formula	system	functional	remark	result
isolated neutral Zr–La atom pair	lowest electronic state found, unrestricted calculation	scalar-relativistic r2SCAN	-	net number of unpaired spins (0.35 Å apart) 1; net number of unpaired spins (0.4 Å apart) 1; net number of unpaired spins (0.45 Å apart) 3; net number of unpaired spins (0.5 Å apart) 3; net number of unpaired spins (0.6 Å apart) 1; net number of unpaired spins (0.7 Å apart) 3
the 180° domain wall on (31-40) in wurtzite InN	an IDB* with a kink every 3½ cells, whose step moves those kinks	r2SCAN+rVV10	this method missed its lab check; one structure has almost no gap	expansion across the wall 7 pm